Calculated properties

Q: What does rev-vdW-DF2//r2SCAN+rVV10 give for the reaction HBr(g) → Br(surface) + 1/2 H2(g) on initially clean Si(111)-(2×2) adatom–rest-atom surface after adsorption of 5.2 Br atoms per nm² (1.53 nm² surface cell) (remark: r2SCAN+rVV10 missed its lab check on metals; a rebuilt layer, which a real surface needn't reach)?
A: The mean reaction energy (from zero up to this coverage) is -1.75 eV.

Q: What does r2SCAN+rVV10 give for the reaction H(surface) + 1/2 Cl2(g) → Cl(surface) + 1/2 H2(g) on Ge(111), with one H on each top Ge atom, after replacing 7.2 H per nm² by Cl (1.25 nm² cell) (remark: this method missed its lab check on metals)?
A: The mean reaction energy (from zero up to this coverage) is -1.59 eV.